First-principles data

## glassy Hf2Si2O5N2, reaction Hf-O + H2 → Hf-H + H-O of one molecule with one Hf-O bond, at one representative 2.11 Å Hf–O bond, attacked Hf coordinated by 4 O and 2 N, leaving O by 1 Si and 2 Hf at 97° and 100° to that bond
PBE0-D3(BJ) on r²SCAN+rVV10 geometries results
remark: a learned potential made the glass; the search may have missed a lower form
calculated supercell band gap at Γ in the product state: 5.12 eV

## glassy Sc2O3, reaction Sc-O + HF → Sc-F + H-O of one molecule with one Sc-O bond, one 2.11 Å Sc–O bond selected for low product energy, attacked Sc with 6 O neighbours, leaving O with 4 Sc neighbours at 101°, 104° and 113° to the bond
PBE0-D3(BJ) on r²SCAN+rVV10 geometries results
remark: a learned potential made the glass; the molecule falls apart with no barrier; the attacked bond doesn't fully break
calculated supercell band gap at Γ in the product state: 6.02 eV

## glassy SrTiO3, reaction Ti-O + NH3 → Ti-NH2 + H-O of one molecule with one Ti-O bond, at a single typical bond 1.83 Å long, where the attacked titanium has 5 Ti–O bonds and the leaving oxygen has 2 O–Ti and 2 O–Sr bonds, the reacting one at 90°, 94° and 129° to the others
PBE0-D3(BJ) on r²SCAN+rVV10 geometries results
remark: a learned potential made the glass
calculated HOMO–LUMO gap at Γ of the initial molecule-free cell: 5.65 eV
calculated cell bandgap at the Γ point with the molecule adjacent, prior to reaction: 5.61 eV

## glassy TiSi2O6, reaction Ti-O + NH3 → Ti-NH2 + H-O of one molecule with one Ti-O bond, for a representative 1.79 Å bond between the Ti under attack (bound to 4 O) and the leaving-group O (bound to 1 Si and 1 Ti, bond angle 129°)
PBE0-D3(BJ) on r²SCAN+rVV10 geometries results
remark: a learned potential made the glass; the attacked bond doesn't fully break
calculated Γ-point band gap of the cell at the transition state: 4.98 eV
calculated supercell band gap at Γ in the product state: 5.64 eV

## glassy GeSe, reaction Ge-Ge + CH3OH → Ge-OCH3 + H-Ge of one molecule with one Ge-Ge bond, for cleavage of one 2.55 Å bond chosen for its low TS energy, with attack on Ge bound to 1 Se and 3 Ge, the leaving-group Ge joined to 3 Se and 1 Ge at 110°, 110° and 127° to the cleaved bond
PBE0-D3(BJ) on r²SCAN+rVV10 geometries results
remark: a learned potential made the glass
calculated HOMO–LUMO gap at Γ of the initial molecule-free cell: 1.92 eV
calculated cell bandgap at the Γ point with the molecule adjacent, prior to reaction: 1.80 eV
calculated supercell band gap at Γ in the product state: 1.97 eV

## glassy InGaZnO4, reaction Zn-O + CH3OH → Zn-OCH3 + H-O of one molecule with one Zn-O bond, at a single typical bond 1.99 Å long, where the attacked zinc has 5 Zn–O bonds and the leaving oxygen has 3 O–Zn and 1 O–Ga bonds, the reacting one at 101°, 105° and 132° to the others
r²SCAN+rVV10 results
remark: a learned potential made the glass; a higher saddle may lie on the way
calculated Γ-point band gap of the cell at the transition state: 1.52 eV

## glassy GeSe2, reaction Se-Se + CH3OH → Se-OCH3 + H-Se of one molecule with one Se-Se bond, at one 2.31 Å bond picked for a low product, with the attacked Se bonded to 1 Se and 1 Ge, and the leaving Se to 1 Se and 1 Ge at an angle of 108° to the bond
PBE0-D3(BJ) on r²SCAN+rVV10 geometries results
remark: a learned potential made the glass
calculated HOMO–LUMO gap at Γ of the initial molecule-free cell: 2.25 eV
calculated cell bandgap at the Γ point with the molecule adjacent, prior to reaction: 2.25 eV
calculated supercell band gap at Γ in the product state: 2.23 eV

## glassy LaAlO3, reaction Al-O + H2 → Al-H + H-O of one molecule with one Al-O bond, single site chosen for a low-energy product: bond length 1.71 Å, Al under attack bound to 4 O, departing O bound to 1 Al and 2 La with angles of 128° and 130° to that bond
PBE0-D3(BJ) on r²SCAN+rVV10 geometries results
remark: a learned potential made the glass; the molecule splits at another bond first; the attacked bond doesn't fully break
calculated supercell band gap at Γ in the product state: 5.99 eV

## glassy MgAl2O4, reaction Mg-O + HF → Mg-F + H-O of one molecule with one Mg-O bond, one Mg–O bond (1.96 Å, chosen for a low saddle-point energy), Mg under attack 5-fold coordinated by O, leaving O shared by 2 Al and 1 Mg at 109° and 133° to the bond
PBE0-D3(BJ) on r²SCAN+rVV10 geometries results
remark: a learned potential made the glass
calculated HOMO–LUMO gap at Γ of the initial molecule-free cell: 6.06 eV
calculated cell bandgap at the Γ point with the molecule adjacent, prior to reaction: 6.17 eV

## glassy La2Si2O7, reaction La-O + CH3OH → La-OCH3 + H-O of one molecule with one La-O bond, one La–O bond (2.36 Å, chosen for a low saddle-point energy), La under attack 6-fold coordinated by O, leaving O shared by 1 Si and 2 La at 101° and 165° to the bond
PBE0-D3(BJ) on r²SCAN+rVV10 geometries results
remark: a learned potential made the glass
calculated HOMO–LUMO gap at Γ of the initial molecule-free cell: 6.68 eV
calculated cell bandgap at the Γ point with the molecule adjacent, prior to reaction: 6.76 eV
calculated Γ-point band gap of the cell at the transition state: 6.80 eV
calculated supercell band gap at Γ in the product state: 6.80 eV

## glassy La2O3, reaction La-O + CH3OH → La-OCH3 + H-O of one molecule with one La-O bond, for a single typical 2.48 Å bond, target La 7-fold coordinated by O, leaving O 4-fold by La at 93°, 98° and 103° to the bond
PBE0-D3(BJ) on r²SCAN+rVV10 geometries results
remark: a learned potential made the glass; the molecule falls apart with no barrier; the attacked bond doesn't fully break
calculated supercell band gap at Γ in the product state: 5.33 eV

## glassy Si4O5N2, reaction Si-N + HBr → Si-Br + H-N of one molecule with one Si-N bond, single representative site, d(Si–N) = 1.73 Å, attacked Si coordination: 2 O + 2 N, leaving N coordination: 3 Si, ∠Si–N–Si = 123° and 125° to the breaking bond
PBE0-D3(BJ) on r²SCAN+rVV10 geometries results
remark: a learned potential made the glass; the attacked bond doesn't fully break
calculated Γ-point band gap of the cell at the transition state: 5.87 eV
calculated supercell band gap at Γ in the product state: 6.04 eV

## glassy Ga2O3, reaction Ga-O + NH3 → Ga-NH2 + H-O of one molecule with one Ga-O bond, single typical site: bond length 1.88 Å, Ga under attack with 4 O neighbors, departing O with 3 Ga neighbors and angles to the bond of 123° and 136°
PBE0-D3(BJ) on r²SCAN+rVV10 geometries results
remark: a learned potential made the glass
calculated HOMO–LUMO gap at Γ of the initial molecule-free cell: 4.52 eV
calculated cell bandgap at the Γ point with the molecule adjacent, prior to reaction: 4.49 eV

## glassy Zn2SiO4, reaction Si-O + CH3OH → Si-OCH3 + H-O of one molecule with one Si-O bond, one representative site: d(Si–O) = 1.62 Å, attacked Si neighbors 4 O, leaving O neighbors 1 Si + 2 Zn, ∠Si–O–X = 120°, 141° from this bond
PBE0-D3(BJ) on r²SCAN+rVV10 geometries results
remark: a learned potential made the glass; leaves out any barrier to the bond's final parting
calculated Γ-point band gap of the cell at the transition state: 4.39 eV

## glassy Al3O3N, reaction Al-O + HBr → Al-Br + H-O of one molecule with one Al-O bond, single representative site, d(Al–O) = 1.84 Å, attacked Al coordination: 4 O + 1 N, leaving O coordination: 3 Al, ∠Al–O–Al = 95° and 122° to the breaking bond
PBE0-D3(BJ) on r²SCAN+rVV10 geometries results
remark: a learned potential made the glass
calculated HOMO–LUMO gap at Γ of the initial molecule-free cell: 5.47 eV
calculated cell bandgap at the Γ point with the molecule adjacent, prior to reaction: 5.38 eV

## glassy In2O3, reaction In-O + H2S → In-SH + H-O of one molecule with one In-O bond, single typical site: bond length 2.14 Å, In under attack with 6 O neighbors, departing O with 3 In neighbors and angles to the bond of 100° and 118°
r²SCAN+rVV10 results
remark: a learned potential made the glass
calculated HOMO–LUMO gap at Γ of the initial molecule-free cell: 1.13 eV